ωB97X-D3(BJ) predicts that gaseous CuMe2⁺ (singlet, rearranged, cation of: dimethylcopper) has a shortest Cu–C distance of 2.281 angstrom.